Computed values

When LiHfIrSi (F-43m) is calculated with MACE-MPA-0 (machine-learned potential), the formation energy is -0.79 eV/atom.
When KSbCl4 (C2/m) is calculated with HSE06+D3(BJ), the formation energy is -1.33 eV/atom.